Simulation summary

Zn on Si's site near the interface of amorphous SiO2 on amorphous InGaZnO4, 5.3 Å into the amorphous SiO2 from interface 1, at a site bonded to 4 O / r²SCAN (remark: one site in one model; a metastable level in HSE06; involves a charge at which the stack's own anions bond to each other; the same calculation in HSE06 missed its lab check) / (0/-1) charge transition level above the VBM of amorphous InGaZnO4: 1.15 eV